DFT results

1. Mo4Ta3 [R-3m, no. 166], (0001) slab, 13.0-Å-thick slab: HISS (remark: doubtful: it includes the strain energy of another functional's geometry) surface energy 4.11 J/m2
2. ZnFe [P4/mmm, no. 123], (110) slab, 7.1-Å-thick slab: DFT (r2SCAN) surface energy 1.83 J/m2
3. Ni3SrGe2 [P6_3/mmc, no. 194], (10-10) slab, 6.9-Å-thick slab: HISS (remark: doubtful: it includes the strain energy of another functional's geometry) surface energy 1.64 J/m2
4. NiV2Se4 [C2/m], (010) surface, 8.3 Å film: r²SCAN+rVV10 (remark: doubtful: it includes the strain energy of another functional's geometry) surface energy 0.84 J/m2
5. NiIn3 [P42/mnm], (100) surface, 16.9 Å film: GAM (remark: doubtful: it includes the strain energy of another functional's geometry) surface energy 0.54 J/m2
6. Pd3RhAs8 [R-3, no. 148], (0001) slab, 3.5-Å-thick slab: hybrid DFT (HSE06) (remark: doubtful: it includes the strain energy of another functional's geometry) surface energy 0.75 J/m2
7. TaZr2SiC4 [P3m1, no. 156], (11-20) slab, 5.1-Å-thick slab: BEEF-vdW (remark: doubtful: it includes the strain energy of another functional's geometry) surface energy 1.63 J/m2
8. LaYAg2 [P4/mmm], (110) surface, 7.7 Å film: SCAN+rVV10 (remark: doubtful: it includes the strain energy of another functional's geometry) surface energy 1.08 J/m2
9. LaScGa2 [Fm-3m], (110) surface, 12.5 Å film: DFT-LDA (remark: doubtful: it includes the strain energy of another functional's geometry) surface energy 1.17 J/m2
10. TaHfN [P4/nmm, no. 129], (100) slab, 8.2-Å-thick slab: hybrid DFT (HSE06) (remark: doubtful: it includes the strain energy of another functional's geometry) surface energy 2.61 J/m2
11. ordered In0.6Ga0.4Te [I4/mmm, no. 139], (100) slab, 8.6-Å-thick slab: DFT (r2SCAN) surface energy 0.25 J/m2
12. TlYGeBr6 [P312, no. 149], (11-20) slab, 10.8-Å-thick slab: DFT (PBEsol) surface energy 0.19 J/m2
13. Zn4MgS3Te2 [R3m, no. 160], (11-20) slab, 6.0-Å-thick slab: PET-OMAD-S (machine-learned potential) surface energy 0.28 J/m2
14. GeSiC [Cm, no. 8], (010) slab, 9.9-Å-thick slab: optB88-vdW (remark: doubtful: it includes the strain energy of another functional's geometry) surface energy 1.19 J/m2
15. C40 TaGe2 [P6422], (0001) surface, 4.5 Å film: DFT (PBEsol) surface energy 1.82 J/m2
16. ordered Mg0.25Zn0.75O [Cmcm, no. 63], (110) slab, 11.0-Å-thick slab: PBEsol+D3(BJ)+U (remark: doubtful: it includes the strain energy of another functional's geometry) surface energy 1.05 J/m2